DFT results

Within rev-vdW-DF2, an isolated sheet of TaS2 is found to have a density of states within about 0.2 eV of the Fermi level of 0.523 states/eV per atom.

Within PBE+D3(BJ), an isolated sheet of TiSe2 (two layers, parallel, Se over Ti) is found to have a density of states within about 0.2 eV of the Fermi level of 0.290 states/eV per atom and a binding energy of the two layers of 0.461 J/m².

Within LDA, an isolated sheet of VSSe (remark: doubtful) is found to have a density of states within about 0.2 eV of the Fermi level of 0.887 states/eV per atom.

Within r²SCAN+rVV10, an isolated sheet of PtClBr (two layers, turned 180°, Br over Br) is found to have a density of states within about 0.2 eV of the Fermi level of 1.879 states/eV per atom.

Within LDA, a sheet of Si (two layers, parallel, Si over Si) is found to have a density of states within about 0.2 eV of the Fermi level of 0.311 states/eV per atom and a binding energy of the two layers of 1.147 J/m².

An isolated sheet of NbNI (two layers, turned 180°, I over I) was studied in PBE+D3(BJ), where its density of states within about 0.2 eV of the Fermi level equals 0.559 states/eV per atom and its binding energy of the two layers equals 0.401 J/m².

An isolated sheet of ZrTe2 was studied in LDA, where its density of states within about 0.2 eV of the Fermi level equals 0.345 states/eV per atom.

A sheet of TaSSe (two layers, parallel, Se over Ta) was studied in rev-vdW-DF2, where its density of states within about 0.2 eV of the Fermi level equals 0.783 states/eV per atom and its binding energy of the two layers equals 0.413 J/m².

An isolated sheet of Pt2STe (two layers, turned 180°, S over Te) was studied in PBE+D3(BJ), where its density of states within about 0.2 eV of the Fermi level equals 0.468 states/eV per atom and its binding energy of the two layers equals 0.633 J/m².

An isolated sheet of VS2 (two layers, parallel, S over V) was studied in PBE+D3(BJ), where its density of states within about 0.2 eV of the Fermi level equals 0.396 states/eV per atom, its spin polarisation near the Fermi level equals -27.38 %, its largest spin moment on one atom equals 0.817 μB and its binding energy of the two layers equals 0.560 J/m².

Within LDA, an isolated sheet of ZrSeTe (two layers, turned 180°, Se over Te) is found to have a density of states within about 0.2 eV of the Fermi level of 0.251 states/eV per atom.

Within LDA, an isolated sheet of NbS2 is found to have a density of states within about 0.2 eV of the Fermi level of 0.863 states/eV per atom.

Within PBE, an isolated sheet of PtTe2 (two layers, parallel, Te over a deeper Te) is found to have a density of states within about 0.2 eV of the Fermi level of 0.296 states/eV per atom.

Within PBE, a sheet of GeSe2 (two layers, turned 180°, Se over Se) is found to have a density of states within about 0.2 eV of the Fermi level of 0.302 states/eV per atom.

Within PBE, an isolated sheet of HfSeTe (two layers, turned 180°, Te over Hf) is found to have a density of states within about 0.2 eV of the Fermi level of 0.219 states/eV per atom.

Within LDA (VWN), an isolated sheet of IrO2 (two layers, turned 180°, O over O) is found to have a density of states within about 0.2 eV of the Fermi level of 0.820 states/eV per atom.